{"formula": "α-cristobalite SiO2(101) surface with 4.9 single silanol groups per nm²", "case": "gain peak (mostly the C-C stretch of CH bonded to two C and Hf) in the infrared difference spectrum (after less before, reacting groups only, field normal to the surface, 20 cm-1 line width) of the step O-Hf(C5H5)2Cl* + H2O → O-Hf(C5H5)2(OH)* + HCl (earlier: HfCp2Cl2 binds at O-H and loses Cl as HCl), cell covering 1.6 square nanometres", "xc": "r²SCAN+rVV10", "remark": "such values missed their lab check in r2SCAN+rVV10; the product may have lower forms", "harmonic wavenumber [cm-1]": 1153}